Calculated properties

When a shorted metal-ferroelectric-metal structure of Pca2_1 ZrO2(001) with Ti-terminated TiN(111) as top and bottom electrodes (8 cation planes thick, rock-salt TiN strained to fit the film, abrupt single-domain model, polarization counted from cubic fluorite, with 1 O removed for each outermost cation at its top interface, polarized toward the top interface) is calculated with LDA on r2SCAN+rVV10 geometries (remark: not checked against measurements; a band edge is near the Fermi level in r2SCAN+rVV10, so carriers may spill into the film; electrons in the film probably pin an interface's barrier; the film became distorted at an interface; a band edge is near the Fermi level in r2SCAN+rVV10, so carriers may spill into the film in the reference capacitor; electrons in the film probably pin an interface's barrier in the reference capacitor), the change in electron barrier height at the top interface relative to the stoichiometric interface is -0.09 eV.